DFT results

| Compound | Symmetry | Method | Crystal density [g cm⁻³] | Energy above the convex hull of competing phases [meV atom⁻¹] | E_coh [eV per atom] |
|---|---|---|---|---|---|
| I₂NbO | C2, #5 | r2SCAN+rVV10 | 5.55 | -34 | 4.60 |